{"compound": "rhombohedral Ti4Pt4Ge3Si", "space_group": "R3m, no. 160", "system": "v_Ge[0] defect (site 3 of 3), 36-atom supercell", "method": "r2SCAN", "average nearest-neighbor outward relaxation at the defect site [Å]": 0.012, "maximum host-atom displacement [Å]": 0.046}
{"compound": "tetragonal Sr2Zn3Ga4Si", "space_group": "P-4m2, no. 115", "system": "v_Ga[0] defect (site 3 of 3), 30-atom supercell", "method": "r2SCAN", "average nearest-neighbor outward relaxation at the defect site [Å]": -0.121, "maximum host-atom displacement [Å]": 0.390}
{"compound": "Sn2GeSi", "space_group": "P-6m2", "system": "neutral Sn vacancy (next to 3 Ge and 1 Sn), 32-atom cell", "method": "r2SCAN", "average nearest-neighbor outward relaxation at the defect site [Å]": -0.195, "maximum host-atom displacement [Å]": 0.345}
{"compound": "Hf2NbMo3", "space_group": "R-3m", "system": "neutral Nb vacancy, 24-atom cell", "method": "r2SCAN", "average nearest-neighbor outward relaxation at the defect site [Å]": -0.103, "maximum host-atom displacement [Å]": 0.104}
{"compound": "tetragonal YMn2Ga2C", "space_group": "P4/mmm, no. 123", "system": "v_Ga[0] defect, 24-atom supercell", "method": "r2SCAN", "average nearest-neighbor outward relaxation at the defect site [Å]": -0.026, "maximum host-atom displacement [Å]": 0.165}
{"compound": "tetragonal ordered In0.4Al0.6Sb", "space_group": "I-4m2, no. 119", "system": "Al_Sb[0] defect (site 1 of 3), 30-atom supercell", "method": "r2SCAN", "average nearest-neighbor outward relaxation at the defect site [Å]": -0.077, "maximum host-atom displacement [Å]": 0.096}
{"compound": "ScAlCl6", "space_group": "R3", "system": "neutral Cl-on-Al antisite defect, cell size N_atoms = 32", "method": "r2SCAN+D3(BJ)", "average nearest-neighbor outward relaxation at the defect site [Å]": 0.261, "maximum host-atom displacement [Å]": 0.489}
{"compound": "Mg14NiSn", "space_group": "P-6m2", "system": "neutral Mg vacancy (next to 10 Mg and 2 Sn), 32-atom cell", "method": "PBEsol", "average nearest-neighbor outward relaxation at the defect site [Å]": -0.038, "maximum host-atom displacement [Å]": 0.131}
{"compound": "cubic MnHfF6", "space_group": "Fm-3m, no. 225", "system": "v_Mn[0] defect, 32-atom supercell", "method": "r2SCAN", "average nearest-neighbor outward relaxation at the defect site [Å]": 0.095, "maximum host-atom displacement [Å]": 0.119}
{"compound": "tetragonal InAl4P2As3", "space_group": "I-4m2, no. 119", "system": "P_Al[0] defect (site 2 of 2), 30-atom supercell", "method": "r2SCAN", "average nearest-neighbor outward relaxation at the defect site [Å]": 0.053, "maximum host-atom displacement [Å]": 0.121}
{"compound": "ZrMo2N3", "space_group": "P63/mcm", "system": "neutral Mo-on-Zr antisite, 36-atom cell", "method": "r2SCAN", "average nearest-neighbor outward relaxation at the defect site [Å]": -0.021, "maximum host-atom displacement [Å]": 0.119}
{"compound": "trigonal Ba3PbSn2O9", "space_group": "P-3m1, no. 164", "system": "v_Ba[0] defect (site 2 of 2), 30-atom supercell", "method": "r2SCAN", "average nearest-neighbor outward relaxation at the defect site [Å]": 0.062, "maximum host-atom displacement [Å]": 0.132}